methylated a-SiO$_2$ (SiOCH model) with 2.8 Si-CH$_3$ and 1.4 OH per nm², reaction O-H* + Ru(C6H6)(chd) → O-Ru(C6H6)(chd·H)* (Ru(C6H6)(chd) = (benzene)(1,3-cyclohexadiene)ruthenium) at a full inhibitor layer of bis(dimethylamino)dimethylsilane (bound by SiMe2(NMe2)2 + H* → SiC4H12N* + C2H7N; 0.7 per nm²), A = 1.45 nm² per cell by optB88-vdW//r2SCAN+rVV10 (remark: not checked against measurements; a spectator ligand has slipped on or left its metal; one patch of a glass that a learned potential made; the slab may have a lower form) => transition-state energy relative to the separated reactants 1.13 eV, reaction barrier from the adsorbed state 2.02 eV, ΔE$_{TS}$, inhibited minus uninhibited surface, each at its best site 1.16 eV